Calculated properties

TASK gives substitutional As on the Ga site near the interface of In0.5Ga0.5As grown pseudomorphically on InP(001) (8.1 Å deep in In0.5Ga0.5As, measured from interface 1, 4-fold coordinated by As) (remark: one site in one model; shallow levels aren't counted) a stable charge state at the VBM of In0.5Ga0.5As of 2 e and a favored charge state under n-type-limit conditions, EF = EC of In0.5Ga0.5As of 0.00 e.

PBEsol on HSE06 geometries gives Ti on Hf's site next to a vacancy of Si in HfSiO4 [I41/amd] (charge -3, spin 1/2, about Cs symmetry) a spin population summed over all Hf atoms of 0.00 electrons, a spin population summed over all O atoms of 0.99 electrons, a spin population summed over all Si atoms of 0.01 electrons and a spin population summed over all Ti atoms of 0.00 electrons.

r2SCAN meta-GGA gives the (H_{i} + V_{Zr}) complex in zircon-type ZrSiO4 (charge state -1) a QTAIM charge of a single O atom 1.5 Å away from the defect centre of -1.50 e, a mean Bader charge per atom for 2 O atoms lying 2.1 Å from the defect center of -1.46 e, a Bader charge on a single O atom at 2.4 Å from the defect centre, the lower of 2 distinct values there of -1.45 e, a q_Bader(O) for one atom 2.4 Å from the defect center (higher of 2 distinct values at this distance) of -0.79 e, a QTAIM charge of a single O atom 2.6 Å away from the defect centre of -1.46 e and a QTAIM charge of a single Si atom 2.8 Å away from the defect centre of 3.19 e.

rev-vdW-DF2 predicts that the band of the C-H stretch of CH3 bonded to C (the lower in wavenumber of 2 such; 2 modes per cell) at the reacting site after the step SiH3(NiPr2) → SiH3* + NiPr2* on clean Ru(0001) surface (in-plane cell area of 1.0 nm²) (remark: not checked against measurements; the product may have lower forms) has an infrared band strength per cell for out-of-plane polarisation of 10 km/mol.

r2SCAN meta-GGA predicts that a Zn atom (bonded to 4 O at 1.91 to 2.07 Å) in a-InZnO (In:Zn = 1:2) (pristine, quenched model 4) (remark: such values missed their lab check; a learned potential made the glass) has a ⁶⁷Zn C_Q of -19.5 MHz and a quadrupolar asymmetry parameter ηQ of 0.87.

r2SCAN meta-GGA predicts that a C atom (bonded to 6 Ti at 2.02 to 2.15 Å; 3.0 Å from the defect's centre; 2.1 Å into the electrode from the electrode's other outer plane) at interstitial F (4.1 Å into the electrode from the electrode's outer plane) in a stack of Ti3AlC(001)/monoclinic HfO2(001)/Ti3AlC(001) (remark: one small model of the interface; the stack's own moments are left out) has a topological (Bader) charge of C in the ground state of -2.32 e.

PBEsol on HSE06 geometries predicts that the model's only O atom bonded to two Hf, one Ga and one In in the amorphous HfO2 in a stack of a-HfO2/a-InGaZnO4 stack (remark: atoms' shifts narrowly missed their lab check; one small model of the interface) has an O 1s initial-state CLS with respect to the average line position in the a-HfO2 interior of 0.46 eV.

DFT-LDA predicts that Pca2₁ Hf0.5Zr0.5O2 with Ga on 6.25% and P on 6.25% of the cation sites (fully relaxed, single Hf14Zr14Ga2P2O64 SQS) (remark: not checked against measurements) has a unit-cell parameter a of 5.209 angstrom, a unit-cell parameter b of 4.972 angstrom and a lattice constant c of 5.030 angstrom.

HSE06 hybrid DFT predicts that an O vacancy near the interface of HfO2 on Ga-terminated GaAs(001) (5.7 Å into the amorphous HfO2 from interface 2, the lower cation-terminated (001) face of GaAs against HfO2, at a site bonded to 3 Hf) (remark: one site in one model) has a total spin magnetic moment (q = +1) of 1 μ_B, a shortest Hf–Hf internuclear distance across the vacancy with defect charge q = +1 of 3.38 angstrom and a peak single-atom spin from Hirshfeld population analysis, on Hf, in the +1 charge state of 0.42 μ_B.

DD-PBE0 on HSE06 geometries gives Hf on In's site next to Zn on In's site in bixbyite In2O3 [Ia-3] (charge +1, spin 1/2, on the In site with 6 O at a mean 2.19 Å and the In site with 6 O at a mean 2.19 Å, about C1 symmetry, nucleus: Zn with 6 O at 2.06 to 2.31 Å, part of the defect, 2.08 Å from the atom with the most spin) (remark: a lower, rearranged state exists) a zinc-67 nuclear quadrupole coupling constant (NQCC) of 9.33 MHz and an integrated spin magnetization in the atom's Voronoi volume of 0.013 electrons.

harmonic transition-state theory on optB88-vdW//rev-vdW-DF2 gives the reaction AlH3(N(CH3)3)* → AlH3* + N(CH3)3* on Al-terminated Al3Ti(110) precovered with 17.1 Al per nm² (in-plane cell area 1.4 nm²) (remark: the same calculation in rev-vdW-DF2 missed its lab check on clean surfaces' barriers; may be too fast, as any rise to the separated fragments isn't counted) a log10 of the forward rate coefficient in s⁻¹ at 200 °C of 6.0, a log10 of the forward rate coefficient in s⁻¹ at 300 °C of 7.3, a log10 of the forward rate coefficient in s⁻¹ at 400 °C of 8.2 and a log10 of the reactive uptake coefficient per gas-surface collision at T = 300 °C of -3.2.

HSE06 on r2SCAN+rVV10 geometries predicts that the polar Pca2₁ phase of Hf0.5Zr0.5O2 with 3.12 cat.% Sr and compensating vacancies on 1.56% of O sites ((001) thin film, in-plane biaxial strain +1%, one Zr16Hf15SrO63 quasirandom supercell, homogeneous ferroelectric switching along the Pbcm path in which O²⁻ penetrates the cation planes) has a theoretical energy gap (at the transition state) of 4.80 eV.

HSE06-D3(BJ) on r2SCAN+rVV10 geometries gives a bilayer of H-WSTe (S-W-Te from the bottom) in AbA CbC stacking (sites labeled bottom to top, uppercase for anions and lowercase for cations) (remark: not checked against measurements) an out-of-plane potential difference (top minus bottom, in vacuum) of 2840.3 mV.

transition-state theory on r2SCAN+rVV10 predicts that the reaction O-H* + Sn(OMe)4 → O-Sn(OMe)3* + MeOH (first ligand exchange) on hydroxylated rutile SnO2(110), with 4.7 terminal OH and 4.7 bridging OH per nm² (1.29 nm² cell) (remark: this method missed its lab check on barriers; a barrierless path may exist; a lower path may exist; other bonds change too; sensitive to the slab's thickness; the products lie above the transition state) has a base-10 logarithm of the rate constant (s⁻¹) at 100 °C, with the adsorbed state as the initial state of 5.8, a base-10 logarithm of the rate constant (s⁻¹) at 200 °C, with the adsorbed state as the initial state of 7.3, a base-10 logarithm of the rate constant (s⁻¹) at 300 °C, with the adsorbed state as the initial state of 8.3 and a base-10 logarithm of the rate constant (s⁻¹) at 400 °C, with the adsorbed state as the initial state of 9.0.

RPBE on rescaled r2SCAN geometries predicts that a freestanding 3.04-nm-thick (112)-oriented thin film of tantalum phosphide [I4_1md] (28-atomic-layer slab, asymmetrically terminated, topmost layer Ta, 300 K, J ∥ [11-1]) (remark: not checked against measurements; functionals differ widely on its moments) has a ballistic conductance normalised to width of 4.03 G₀/nm, a specific ballistic conductance Gb/A of 0.102 ×10¹⁵ S/m², a ballistic conductance per unit area normalised by its bulk value of 3.30, a ratio of electrical conductivity to that of the bulk for a common constant relaxation time of 1.71 and a ratio of majority-spin to total ballistic conductance of 49 %.

RPBE at r2SCAN's lattice gives the H_{i} defect in zinc-blende ZnTe (charge -1, C2v symmetry, local vibrational mode: the 3rd highest of 4, a bend or wag of H across its bonds to Zn and Zn) a harmonic mode frequency ω (64-site supercell, Brillouin zone sampled at one point) of 647 cm-1.

optB88-vdW//rev-vdW-DF2 gives SiH3SiH2SiH2 adsorbed on Co/Si-terminated CoSi(100) precovered with 1.9 (EtCp) per nm² (1.56 nm² cell) (remark: the same calculation in rev-vdW-DF2 missed its lab check on clean surfaces) a formation energy (reference species: SiH4(g), H2(g)) of -2.71 eV.

PBEsol on HSE06 geometries predicts that the Ni_{B} defect in c-boron nitride (charge -1, spin 1, about Cs symmetry, nucleus: N with 3 B at 1.50 to 1.51 Å and 1 Ni at 1.82 Å, 1.82 Å from the atom with the most spin, mean of 2 alike) has an a_iso(¹⁴N) of 4.78 MHz, an axial part b of the ¹⁴N hyperfine interaction (A∥ = a_iso + 2b) of 4.42 MHz, a ¹⁴N nuclear quadrupole coupling constant of -0.92 MHz and an integrated spin magnetization in the atom's Voronoi volume of 0.152 electrons.

HSE06 on r2SCAN geometries gives an O atom (bonded to 4 In; 3.24 Å from the defect) at interstitial H (charge -1; as H on metal; nearest metals Zn at 1.7 Å, In at 1.9 Å, Zn at 2.8 Å, Zn at 3.0 Å and Zn at 3.4 Å) in amorphous In-Zn oxide (In:Zn = 2:1) (remark: such values missed their lab check; a learned potential made the glass; usually not the lowest form at this charge; includes a lasting rearrangement of the glass) a nuclear quadrupole coupling constant C_Q of ¹⁷O of 2.14 MHz.

r2SCAN meta-GGA gives an O atom (bonded to 4 In; 2.82 Å from the defect) at an O vacancy (charge +2; the missing O was bonded to 1 In and 3 Zn; nearest metals Zn at 2.2 Å, In at 2.2 Å, Zn at 2.3 Å, Zn at 2.3 Å and In at 2.8 Å) in amorphous In-Ga-Zn oxide (In:Ga:Zn = 5:1:3) (remark: such values missed their lab check; a learned potential made the glass; the sign means little, as η is near 1) a nuclear quadrupole coupling constant C_Q of ¹⁷O of -2.40 MHz and a quadrupolar asymmetry parameter ηQ of 0.94.

PBEsol ΔSCF on r2SCAN+rVV10 geometries predicts that a C atom (in a molecule with no bond to the surface; bonded to 3 H and N; one of 6 alike) of intact adsorbed SiH(NMe2)3 on hydroxyl-terminated α-Al2O3(0001) at a bridging OH coverage of 15.3 nm⁻² (0.73 nm⁻² coverage) (remark: not checked against measurements) has a C 1s core-electron binding energy shift (ΔCEBE) from C attached to 3 H and one N in gaseous (Me2N)3SiH of -1.41 eV.

binary-encounter-Bethe (BEB) theory on Hartree-Fock orbitals with an ωB97M-V threshold predicts that gaseous SbMe (name: methylantimony) (remark: this method missed its lab check) has a maximum total EI cross section of 8.45 Å².

HSE06 hybrid DFT predicts that the B_{O} defect in Aurivillius-phase strontium bismuth tantalate [Cmc2_1] (substitutional site 8b, coordination number 1 with Ta ligands, mean bond length at the site 1.89 Å) has a shortest B–O bond length, q = +5 of 1.35 angstrom, an off-center displacement of B (charge state +5) of 1.82 angstrom, a shortest B–Ta bond length, q = -3 of 2.16 angstrom and an off-center displacement of B (charge state -3) of 0.63 angstrom.

r2SCAN ΔSCF on r2SCAN+rVV10 geometries gives a Cl atom (in Cl2Si; bonded to Si) of the adsorbed product of the step SiCl3* → SiCl2* + Cl* (earlier: Si2Cl6 dissociates at its bond to SiCl3; SiCl3 = trichlorosilyl) on bare (-111) surface of monoclinic HfO2 (0.76 nm⁻² coverage) (remark: its lab check passed, but had no case like this; the product may have lower forms) a Cl 2p3/2 binding energy (referenced to the vacuum level of the adsorbate-free surface, calibrated to one measured line) of 205.31 eV.

harmonic transition-state theory on optB88-vdW//rev-vdW-DF2 gives the reaction Mo(PhEt)* → Mo(cyclo[C(CHCH3)CHCHCHCHCH])* + H* on Mo(321) (PhEt: ethylbenzene) (remark: the same calculation in rev-vdW-DF2 missed its lab check on barriers; an adsorbate's ring lies on the surface, and has nearly left its metal; the barrier may be too low, as DFT didn't follow the whole path) a log10 of the forward rate coefficient in s⁻¹ at 200 °C of 10.7, a log10 of the forward rate coefficient in s⁻¹ at 300 °C of 11.2 and a log10 of the forward rate coefficient in s⁻¹ at 400 °C of 11.6.

HSE06 on r2SCAN+rVV10 geometries gives non-polar orthorhombic (Pbcn) HfO2 with N on 3.12% of the anion sites and compensating vacancies on 1.56% of the O sites (lattice-matched to the (111) plane of the polar phase at +2% biaxial strain, in its own lowest-energy orientation, Hf32O61N2 supercell) (remark: not checked against measurements) a theoretical energy gap (counting any defect levels) of 4.96 eV.

HSE06 hybrid DFT gives O_i near the a-SiO2/a-InGaZnO4 interface (1.8 Å into the amorphous SiO2 from interface 1, bonded to 2 Si at charge +2, bonded to 2 Si at charge -2, Fermi level at the VBM of amorphous InGaZnO4, against O2 molecules) (remark: one site in one model; not checked against measurements) a defect formation energy in charge state 0 of 1.62 eV, a defect formation energy in charge state -1 of 3.88 eV and a defect formation energy in charge state -2 of 6.06 eV.

HSE06-D3(BJ)//r2SCAN+rVV10 gives the reaction O-H* + InMe3 → O-InMe2* + CH4 (first ligand exchange) on hydroxylated wurtzite-structure ZnO(10-10) slab with 3.0 on-top OH, 3.0 bridging OH and 3.0 H2O per nm² (A = 1.34 nm² per surface cell) (remark: not checked against measurements; other bonds change too) a pre-reaction adsorption energy, negative when bound of -1.03 eV.

optB88-vdW//rev-vdW-DF2 gives the reaction Ni(iPr-amd)2(g) + Al(CH3CH(CH2)CH3)3(g) → NiAl(s) + HiPr-amd(g) + 2 CH3C(CH2)CH3(g) + CH3CHCH2(g) + 2 CH3CCH(g) + CH3CN(g) + HCN(g) + 9/2 H2(g) (HiPr-amd: N,N'-diisopropylacetamidine, iPr-amd: N,N'-diisopropylacetamidinate) (remark: this method missed its lab check, putting depositions too far uphill) a reaction energy (electronic) of 8.34 eV, a Gibbs free energy of reaction at 200 °C and 1 bar partial pressure of each gas of -0.86 eV, a Gibbs free energy of reaction at 300 °C and 1 bar partial pressure of each gas of -2.47 eV and a Gibbs free energy of reaction at 400 °C and 1 bar partial pressure of each gas of -4.08 eV.

PBEsol on r2SCAN geometries gives Mg migration by the vacancy mechanism in Nb4N3 [I4/mmm] (on Nb's site, paired with a vacancy of Nb) (remark: the same calculation in r2SCAN missed its lab check) an activation energy of diffusion at a fixed vacancy concentration of 3.43 eV.

PW6B95-D3(BJ)//ωB97X-D3(BJ) predicts that the gas-phase reaction HfCp2Cl2 + cyclo[CH2SiH2CH2SiH2] → Hf(CH2SiH2CH2SiH2(cyclo[CHCHCHCHCH]))CpCl2 (second reactant: a molecular model of a carbosilane ring of two Si; surface modeled: a low-k organosilicate) (remark: not checked against measurements; another of the model's groups binds in the highest saddle, which may lie too low) has a singlet TS enthalpy relative to isolated reactants (T = 298 K) of 187.0 kJ mol⁻¹.

B3LYP-D4/C-PCM with 12 explicit outer waters gives [Hf(HPO4)(OH)(H2O)4]⁺ in aqueous solution (pentagonal bipyramidal, singlet, ligand bound by 2 phosphoryl O, protonated at phosphoryl O; ligand, in any protonation state: phosphate) an average Hf–O(phosphoryl) bond length of 2.188 angstrom, an average Hf–O(hydroxide) bond length of 2.019 angstrom, an average Hf–Ow bond distance of 2.221 angstrom, a count of donated hydrogen bonds to outer-sphere water of 9 and a number of hydrogen bonds donated to the solute by outer-shell water molecules of 5.